DFT results

PBEsol run on cubic Cu4PtNb in F-43m, No. 216, +2.4% biaxial strain in the (001) plane finished: atomic volume = 13.1 Å³/atom
HSE03 run on Ba3Mg3In2Ga in P-62m, +3% biaxial strain in the (11-20) plane finished: atomic volume = 34.1 Å³/atom
r2SCAN run on cubic NiMn3Fe12 in Pm-3m, No. 221 finished: total magnetic moment per atom = 2.76 Bohr magnetons per atom
r2SCAN+SOC run on tetragonal Ni2CoRu5 in I4/mmm, No. 139 finished: density of states within about 0.2 eV of the Fermi energy = 1.074 states/eV per atom, maximum spin magnetic moment on a single atom = 1.723 μ_B, maximum absolute local orbital moment = 0.071 μ_B
HSE06 run on orthorhombic HgLi2GeS2Se2 in Fmm2, No. 42 finished: bulk modulus K = 39 GPa
r2SCAN+D4 run on ZnAl2Se4 in R-3m, +2% biaxial strain in the (0001) plane finished: electron effective mass = 0.19 m_e
r2SCAN run on Y2AlBN4 in P-6m2, on the lattice of In2AlBN4 finished: mean nearest-neighbour (NN) spacing = 1.840 Å, avg. NN distance at the Y site (5 neighbors) = 2.199 Å
vdW-DF2 run on trigonal In3N2Sb in P31m, No. 157, +1% uniaxial strain along [0001] finished: density of states within about 0.4 eV of the Fermi energy = 0.234 states/eV per atom